Simulation summary

crystal & space group & method & result \\
\hline
Al4GaN5 & Immm & SevenNet-0 (machine-learned potential) & formation energy per atom -1.05 eV per atom \\
Al₅N₂P₂As & R3m & DFT (PBEsol) & Debye temperature from elastic constants 500.0 K \\